DFT results

VSnS2Se2 (Pm) | r²SCAN+D3(BJ) | magnetic moment 0.17 Bohr magnetons per atom
Ca₂CuFeO₃S, (100) slab, ~8 Å thick | HSE06 | magnetic moment 0.62 Bohr magnetons per atom
Pd4Ni, (001) film, about 9 Å thick ({100} on the underlying cubic axes), with Pt for the outermost Pd | PBEsol | magnetic moment 0.37 Bohr magnetons per atom
(100)-oriented RbCrCl₃ surface (C2/c), slab thickness = 12.0 Å | HSEsol (remark: not the ground state) | magnetic moment 0.80 Bohr magnetons per atom
1T-VSe2 (P-3m1) | LDA | magnetic moment 0.19 Bohr magnetons per atom
(100)-oriented Pd₃Ni surface (I4/mmm), slab thickness = 3.8 Å | HSE06 (remark: doubtful: the cells may be in different spin or electronic states, so their differences needn't come from the stated change) | magnetic moment 0.51 Bohr magnetons per atom
Nb₈Mo, (110) slab, thickness ≈ 14 Å, Ti substituted for the outermost Nb | PBEsol | magnetic moment 0.30 Bohr magnetons per atom
(001)-oriented TlFeBr₃ surface (Pnma), slab thickness = 7.5 Å | r²SCAN+rVV10 | magnetic moment 0.80 Bohr magnetons per atom
(110)-oriented MnCoPtAl surface (F4̄3m), slab thickness = 8.4 Å | PBEsol | magnetic moment 1.16 Bohr magnetons per atom
Rh4Co (I4/m) | HISS | magnetic moment 1.13 Bohr magnetons per atom
rutile VO2 (P42/mnm), (110) surface, 6.4 Å film | HSE12s | magnetic moment 0.33 Bohr magnetons per atom
(100)-oriented FePt₃ surface (I4/mmm), slab thickness = 5.8 Å | PBEsol | magnetic moment 1.03 Bohr magnetons per atom